ScZrTa3C5 (I4mm), (001) surface by r2SCAN → surface formation energy 1.53 J/m2
orthorhombic aluminum oxide chloride (AlOCl) (Pmmn, orthorhombic), (001) slab by r2SCAN → surface formation energy 0.03 J/m2
Mn2HgSn (C2/m), (111) surface by r²SCAN+rVV10 → surface formation energy 1.02 J/m2
ZnGeSb2 (Pna21), (210) surface by r²SCAN+rVV10 → surface formation energy 0.65 J/m2
2H-aluminium nitride(21-30) surface by r2SCAN → surface formation energy 2.53 J/m2
tetragonal Be2 Se4 Si1(103) surface (I-4, tetragonal) by r²SCAN+rVV10 (remark: may be polar) → surface formation energy 0.74 J/m2
cubic Co1 In1 Rh2(111) surface (Fm-3m, cubic) by r2SCAN → surface formation energy 1.97 J/m2
cubic Bi3 Ge1 In4 Li1(111) surface (P-43m, cubic) by r²SCAN+rVV10 → surface formation energy 0.57 J/m2
cubic As4 La3 Li3(110) surface (I-43d, cubic) by r2SCAN → surface formation energy 0.50 J/m2
tetragonal ordered CuI0.75Br0.25(001) surface (I-42m, tetragonal) by r2SCAN → surface formation energy 0.15 J/m2
WFe4B2P (I4/mcm), (001) surface by r2SCAN → surface formation energy 1.58 J/m2
hexagonal vanadium(II) sulfide (VS) (P6_3/mmc, hexagonal), (21-30) slab by r2SCAN → surface formation energy 1.43 J/m2